Simulation summary

amorphous indium gallium zinc oxide with an atomic ratio of In:Ga:Zn = 4:2:3, In atom (with a share of the trapped electrons; neighbours O at 2.14, 2.22, 2.27 and 2.36 Å; nearest metal In at 2.84 Å; 1.84 Å from the defect) at an O vacancy holding one H (charge -1; as H on metal; the missing O was bonded to 2 In and 1 Ga; nearest metals In at 1.8 Å, In at 1.8 Å, Ga at 2.1 Å, In at 3.1 Å and Ga at 3.2 Å) by r2SCAN (remark: not checked against measurements; a learned potential made the glass; it may ionize in a larger cell; metals trap two of the electrons, and in HSE06 such forms are almost never as stable as charge +1; without the cell's charged background, about 0.2 eV higher per unit of positive charge; with the core hole its sign may differ) -> In 1s binding energy shift in the initial-state approximation, relative to the In mean in the pristine film 0.44 eV, initial-state ΔBE(In 1s) vs. the same atom without the defect 0.22 eV